DFT results

| crystal | space group | system | functional | remark | N(E) within ~0.4 eV of E_F [states/eV per atom] |
|---|---|---|---|---|---|
| ordered NbS1.25Se0.75 | P3m1 | biaxial ε_∥ = +2%, (0001) plane | DFT (r2SCAN) | doubtful | 0.690 |